Calculated properties

DFT (LDA) predicts that In2AlGaN4 in Pm has an alloy formation enthalpy from the Pm parent compounds InGaN₂ and InAlN₂ of -0.272 meV/atom.